First-principles data

Calculations on Ca3SbBrCl2 in P4/mmm with PBEsol (remark: doubtful) yield a double refraction (ne − no) of -0.060.

Calculations on ordered ZnSn0.5Si0.5N2 in I-4 (+2% equibiaxial strain in (001)) with LDA yield a volume per atom of 12 Å³ per atom.

With AM05, we obtain for PdAuSn in I4mm a volume per atom of 18 Å³ per atom.

With HSE06, we obtain for NaAlHfPbO6 in R3 a volume per atom of 12 Å³ per atom.

Calculations on Mn2Sn in I4/mmm with HISS (remark: doubtful) yield a C11 of 28.91 GPa, a C12 of 38.28 GPa, a C13 of 59.03 GPa, a C33 of 69.94 GPa and a C44 of 43.33 GPa.

With PET-MAD-S 1.6 (machine-learned potential), we obtain for BGa3P3Sb in P3m1 a C44 of 40.20 GPa, a Voigt-Reuss-Hill Poisson ratio ν_VRH of 0.267, a Vickers hardness HV from an empirical formula of 6.612 GPa, a longitudinal sound speed in the polycrystalline material of 5.499 km s⁻¹, an isotropic aggregate VS of 3.101 km s⁻¹ and a θD from elastic constants of 379.5 K.

With PBEsol, we obtain for ordered AlAs0.25Sb0.75 in P-4m2 a C13 of 43.44 GPa, a C33 of 84.38 GPa, a C44 of 38.82 GPa, a Voigt-Reuss-Hill Poisson ratio ν_VRH of 0.274, a Vickers hardness HV from an empirical formula of 4.627 GPa and a longitudinal sound speed in the polycrystalline material of 4.889 km s⁻¹.

With PBEsol, we obtain for ordered Cd0.25Mg0.75Se0.5S0.25Te0.25 in Cm a lowest optical phonon frequency at Γ (imaginary shown as negative) of 52.18 cm⁻¹, an average high-frequency dielectric constant of 5.473 and a zero-frequency electronic refractive index (directional average) of 2.340.

Calculations on Ar in Pm-3n with vdW-DF2 yield a volume per atom of 36 Å³ per atom.

With r²SCAN+D3(BJ)-ATM, we obtain for LiAgS in Cmme a volume per atom of 19 Å³ per atom.

Calculations on Ca3Sb2S4Te2 in R-3m (+0.75% biaxial strain in the (0001) plane) with r²SCAN+D3(BJ) yield a volume per atom of 26 Å³ per atom.

With PBEsol, we obtain for BeAg2SnS4 in I-4 (remark: doubtful) a static k value of 11.

Calculations on HfNiCuSi2 in I-4m2 with HSE06 (remark: without LO-TO splitting) yield a maximum zone-center phonon frequency (no LO-TO splitting) of 522 cm⁻¹.

Calculations on Ag2SiS3 in Cc (-1% strain applied along the [010] axis) with PBEsol yield a lowest optical phonon frequency at Γ (imaginary shown as negative) of 27.81 cm⁻¹.

With PBEsol, we obtain for Rh4Co in I4/m a magnetization M of 0.4 μB per atom.

With LDA, we obtain for LaAu2Sn2 in P2_1/m (remark: doubtful) an electronic DOS in a window of about ±0.2 eV centered on the Fermi energy of 0.379 states/eV per atom.

Calculations on TiPt2O6 in P-31m with PBEsol+DMFT yield a largest long-lived d-shell local moment in the paramagnetic state of 0.000 Bohr magnetons and a largest unscreened (instantaneous) d-shell local moment of 1.150 Bohr magnetons.

Calculations on ordered In0.25Al0.75Te in P6_3mc with r²SCAN+D3(BJ) (remark: without LO-TO splitting) yield a maximum zone-center phonon frequency (no LO-TO splitting) of 437 cm⁻¹.

With vdW-DF-cx, we obtain for TaHfSi2P2 in P4mm (remark: doubtful: it includes the strain energy of another functional's geometry) an enthalpy of formation of -0.8 eV atom⁻¹.

With MS2, we obtain for Ga4BiSb3 in P-43m an electronic DOS in a window of about ±0.4 eV centered on the Fermi energy of 0.051 states/eV per atom.

With DD-RSH-CAM, we obtain for TlRbSe in F-43m (keeping the CsRbSe lattice) a computed bandgap of 2.5 eV.

Calculations on Ti4CN3 in Amm2 with PBEsol yield a volume per atom of 10 Å³ per atom.

Calculations on TiAu5 in Cmmm (at 5 GPa) with HSEsol yield a volume per atom of 16 Å³ per atom.

Calculations on LaHfGe in P4/nmm with PBEsol yield an electronic DOS in a window of about ±0.2 eV centered on the Fermi energy of 1.234 states/eV per atom, a C11 of 108.9 GPa, a C12 of 63.56 GPa, a C13 of 48.81 GPa, a C33 of 105.0 GPa and a C44 of -3.26 GPa.

With WC, we obtain for TiW2Mo2C5 in P3m1 a computed bandgap of 0.0 eV.

With MACE-MPA-0 (machine-learned potential), we obtain for Hf2CSe in R3m an enthalpy of formation of -1.2 eV atom⁻¹.

With r2SCAN, we obtain for La2AsO2 in I4/mmm (keeping the Y2AsO2 lattice) a lowest optical phonon frequency at Γ (imaginary shown as negative) of 129.4 cm⁻¹.

With HSE06, we obtain for ScRuNiIn in F-43m (remark: without LO-TO splitting) a maximum zone-center phonon frequency (no LO-TO splitting) of 246 cm⁻¹.

With Stillinger-Weber (force field), we obtain for ordered Hg0.25Zn0.5Cd0.25S0.25Se0.75 in Cm (+0.75% equibiaxial strain in (001)) a lowest optical phonon frequency at Γ (imaginary shown as negative) of 61.75 cm⁻¹.

With r2SCAN, we obtain for NiAl2 in Fm-3m a lattice constant a of 5.639 Å, a density of 4.173 g/cc, a mean NN distance of 2.442 Å and an average bond length from Ni to its 8 closest atoms of 2.442 Å.

Calculations on Cd4BiTeSBr in I-4m2 with r2SCAN yield a density of 7.098 g/cc, a mean NN distance of 2.853 Å, a lattice constant a of 5.901 Å, a cell parameter along the c axis of 12.07 Å and a ⟨dNN⟩ (Cd site, 6-fold coordination) of 2.979 Å.

With DD-RSH-CAM, we obtain for YIn3O6 in R3 a computed bandgap of 4.7 eV.